First-principles data

SrAgMnTe₃ (P2₁/m); r²SCAN+rVV10; magnetisation: 0.28 T; spin polarisation at Fermi level: 92 %
FeTi₃Te₆ (R-3); r2SCAN; magnetisation: 0.091 T; spin polarisation at Fermi level: -83 %
Cs₃PoF₈ (I-42m); r2SCAN; magnetisation: 0.047 T; spin polarisation at Fermi level: 22 %
C₈H₁₆Mn₃N₆O₁₆ (P-1); r²SCAN+U+rVV10; magnetisation: 0.12 T
MgFe₃Rh₄ (Pmmm); r2SCAN; magnetisation: 1.45 T; spin polarisation at Fermi level: -43 %
Mn2TiSe4 (Cm); r2SCAN; magnetisation: 0.001 T; spin polarisation at Fermi level: 71 %
RhPd12Ag3 (P4/mmm); r2SCAN; magnetisation: 0.24 T; spin polarisation at Fermi level: -47 %
Cs2Mg3VF12 (C2/m); r²SCAN+U; magnetisation: 0.042 T